Crystal; Symmetry; Case; Method; Result
TiFeB6; Pmn21; -; r2SCAN meta-GGA; "ρ_calc 4.55 g cm⁻³; E_compound − E_competing phases 46 meV atom⁻¹; E_coh 6.25 eV atom⁻¹; electronic density of states at the Fermi level N(E_F) 0.12 per eV per atom"
Sc₄Si₃; I-43d; (310) surface; r2SCAN meta-GGA; γ_surf 1.5 J m-2
HfN₂Sr; P6₃/mmc; neutral vacancy on the nitrogen sublattice, N-rich chemical potentials; r2SCAN meta-GGA; defect formation energy 3.1 eV
BiLa₄NOSn; Pmn2₁; -; r2SCAN meta-GGA; "rigidity modulus 17 GPa; modulus of elasticity 43 GPa"
norbergite-type Al₃BO₆; -; (101) surface; r2SCAN meta-GGA; γ_surf 1.7 J m-2
HgIn14Ge6S28; P-1; -; r2SCANh; average volume per atom 23 Å³ per atom
O₄₈PdW₁₂Y₁₁; Pm; -; r2SCAN+U; average volume per atom 13 Å³ per atom
GeMgNiO₄; Imma; -; r2SCAN meta-GGA; "maximum local magnetic moment 1.64 Bohr magnetons; μ_0M_s 0.00 T; ferromagnetic stabilization energy relative to the lowest competing magnetic order -12 meV per magnetic atom"
antimony triazide; P-1; -; r2SCAN+rVV10; average volume per atom 14 Å³ per atom
scandium monotelluride; P4/nmm; -; DFT (PBEsol); calculated VBM–CBM gap 0.0 eV
Pt₈SSi₃; P4/nmm; (001) surface; the study of adsorption in HSE06+D4 (starting from r2SCAN's structures); "adsorption energy of hydrogen from HSE06 with the D4 dispersion correction -0.59 eV; adsorption energy of sulfur from HSE06 with the D4 dispersion correction -0.38 eV; ΔE_H* − ΔE_S* at the HSE06-D4 level -0.21 eV"
YZrCN; P4/mmm; -; r2SCAN meta-GGA; average volume per atom 14 Å³ per atom
L10 PtZn; P4/mmm; (001) surface; DFT (PBEsol); γ_surf 1.9 J m-2
ErRh3Be2; Imma; -; DFT (PBEsol); average volume per atom 14 Å³ per atom
FeMg₄O₅; Cm; -; r2SCAN+U; average volume per atom 10 Å³ per atom
BaTa2Se4; Pbcm; -; optB88-vdW; "ρ_calc 7.66 g cm⁻³; E_compound − E_competing phases 35 meV atom⁻¹"